Calculated properties

With DFT (PBEsol), we obtain for orthorhombic ordered Cd0.5Zn0.5Te (Aem2) a heat of formation of -0.38 eV/atom.